| Compound | Symmetry | System | Method | Result |
|---|---|---|---|---|
| CsFeI3 | P6_3/mmc | FM state | GGA-PBEsol | frequency of the lowest Γ-point optical mode (negative values denote imaginary frequencies) -114.8 cm⁻¹ |
| CrSn3 | I4/mmm | - | GGA-PBEsol | frequency of the lowest Γ-point optical mode (negative values denote imaginary frequencies) 35.90 cm⁻¹ |
| RbRuS2 | C2/c | - | PET-OMat-S (machine-learned potential) | frequency of the lowest Γ-point optical mode (negative values denote imaginary frequencies) 50.03 cm⁻¹ |
| Rh3Co4Ti | Pmm2 | - | SevenNet-0 (machine-learned potential) | frequency of the lowest Γ-point optical mode (negative values denote imaginary frequencies) 35.94 cm⁻¹ |
| BaMg2Au2 | I4/mmm | - | PET-OMAD-S (machine-learned potential) | frequency of the lowest Γ-point optical mode (negative values denote imaginary frequencies) 67.90 cm⁻¹ |
| BaTiH4 | R-3m | - | HSE | frequency of the lowest Γ-point optical mode (negative values denote imaginary frequencies) 92.73 cm⁻¹ |
| Hf3S5Te | P31m | - | rev-vdW-DF2 | frequency of the lowest Γ-point optical mode (negative values denote imaginary frequencies) 56.46 cm⁻¹ |
| Ca3In2O5Se | P4/mmm | - | r²SCAN | frequency of the lowest Γ-point optical mode (negative values denote imaginary frequencies) -172.0 cm⁻¹ |
| TaNbAs2 | Imm2 | (001)-plane biaxial strain: -2.4% | vdW-DF2 | frequency of the lowest Γ-point optical mode (negative values denote imaginary frequencies) 118.2 cm⁻¹ |
| Ru2NiAl | Fm-3m | - | PET-OMat-S (machine-learned potential) | frequency of the lowest Γ-point optical mode (negative values denote imaginary frequencies) 160.6 cm⁻¹ |
| RuCu3Al4 | P4/mmm | - | HSE | frequency of the lowest Γ-point optical mode (negative values denote imaginary frequencies) 79.85 cm⁻¹ |
| CdGeO3 (cadmium metagermanate) | R-3c | - | SevenNet-l3i5 (machine-learned potential) | frequency of the lowest Γ-point optical mode (negative values denote imaginary frequencies) 18.88 cm⁻¹ |
| CsRbTeSe | P3m1 | - | PET-OMat-S (machine-learned potential) | frequency of the lowest Γ-point optical mode (negative values denote imaginary frequencies) 45.68 cm⁻¹ |
| Sc5YN6 | P4/mmm | - | PET-OMat-S+D3(BJ) (machine-learned potential) | frequency of the lowest Γ-point optical mode (negative values denote imaginary frequencies) 119.4 cm⁻¹ |
| Ag3AuS2 | R32 | - | SG4 | frequency of the lowest Γ-point optical mode (negative values denote imaginary frequencies) 33.86 cm⁻¹; mean electronic dielectric constant ε∞ 8.951; polarization-averaged long-wavelength refractive index 2.992 |
| Bi4SnTe4 | C2/m | - | PET-OMAD-S (machine-learned potential) | frequency of the lowest Γ-point optical mode (negative values denote imaginary frequencies) 22.20 cm⁻¹ |
| Ir4Cd3Si | I4/mmm | - | HSE | frequency of the lowest Γ-point optical mode (negative values denote imaginary frequencies) 55.12 cm⁻¹ |
| TiNi2Si3 | I4/mmm | - | PET-OMat-S (machine-learned potential) | frequency of the lowest Γ-point optical mode (negative values denote imaginary frequencies) 94.35 cm⁻¹ |
| C10H4Br4N2 | Cc | - | rVV10 | frequency of the lowest Γ-point optical mode (negative values denote imaginary frequencies) 30.94 cm⁻¹ |
| Cr4AgZnS8 | F-43m | - | PET-OMat-S (machine-learned potential) | frequency of the lowest Γ-point optical mode (negative values denote imaginary frequencies) 91.18 cm⁻¹ |
| Sb4MnSe8 | R-3m | - | PET-OMat-S (machine-learned potential) | frequency of the lowest Γ-point optical mode (negative values denote imaginary frequencies) 33.35 cm⁻¹ |
| C12H32N2S9 | C2 | - | rVV10 | frequency of the lowest Γ-point optical mode (negative values denote imaginary frequencies) 30.27 cm⁻¹ |
| W2Ru5Co | Amm2 | - | GGA-PBEsol | frequency of the lowest Γ-point optical mode (negative values denote imaginary frequencies) 99.17 cm⁻¹ |
| Hf2ZrNi4Ge2Si2 | Immm | - | GGA-PBEsol | frequency of the lowest Γ-point optical mode (negative values denote imaginary frequencies) 89.34 cm⁻¹ |